DFT results

r2SCAN meta-GGA run on ordered Ba0.25Sr0.75ZrO3 in Pm finished: density = 5.62 g/cm3, signed distance to the hull of all other phases (positive above) = 9 meV per atom, E_coh = 6.80 eV atom⁻¹
Meep, on r2SCAN+rVV10 run on AsNiTa2 in P21/m finished: extinction ratio of the wire-grid polariser at a wavelength of 193 nm = 24.0 dB, WGP transmittance at 193 nm = 32 %
r2SCAN meta-GGA run on VFeAs2 in P21/m finished: shear elastic modulus = 75 GPa, Young's modulus E = 178 GPa
an optimally tuned hybrid (PBE-based, with a spin-orbit correction) run on silver tellurite in P21/c finished: theoretical E_g^dir − E_g (optimally tuned hybrid) = 0.23 eV